Relaxed structures from a DFT study of the aqueous cleavage of the Sc-N bond of Sc(OH)2(H2O)-NHSc(OH)2(H2O) (a cluster model of ScN) by OH⁻; 3 further explicit waters, hydrolysis

They can include metastable forms and fragments. Learned potentials proposed many of the starting structures.

The products' complex (16 H, 1 N, 10 O and 2 Sc atoms, charge -1, singlet), relaxed in B3LYP-D4 in a continuum of water:
29
pbc="F F F"
O -0.357 -3.276 -1.656
Sc -0.589 -1.28 -1.484
O -1.123 -0.88 -3.379
O -0.216 -1.64 0.707
N -2.864 -1.589 -0.899
Sc 1.421 1.837 1.702
O 0.581 0.108 2.402
O 0.64 2.505 -0.078
O 0.396 3.103 2.891
O 1.366 -0.629 -1.602
O 3.227 2.396 2.39
O 2.59 0.491 0.322
O -1.129 0.794 -0.835
H -0.051 0.181 3.132
H -1.196 -1.576 -4.046
H 0.183 -2.485 0.956
H 0.105 -0.946 1.391
H -3.47 -0.815 -1.182
H -0.756 -3.75 -2.397
H 0.203 3.368 -0.059
H -0.568 3.172 2.849
H -3 -1.713 0.107
H 1.668 -0.258 -2.443
H -3.24 -2.427 -1.347
H 3.269 3 3.144
H 3.151 -0.183 0.734
H 2.105 0.025 -0.463
H -0.425 1.48 -0.542
H -1.923 0.986 -0.316
